Computed values

W substituting for Al at the Σ5 (310)[001] symmetric tilt grain boundary in CsCl-type NiAl, substituting for Al 1.3 Å from the boundary plane, one solute atom per 0.78 nm²
functional: DFT (r2SCAN)
remark: not checked against measurements
energy change on moving the solute from a substitutional site in bulk NiAl to the segregation site: 0.19 eV